Simulation summary

- tetragonal CsTlSnCl₄ (I4mm, No. 107): r²SCAN+rVV10 energy above hull 78 meV/atom, cohesive energy 3.19 eV/atom, density 4.02 g/cm³, formation energy with spin-orbit coupling -1.470 eV/atom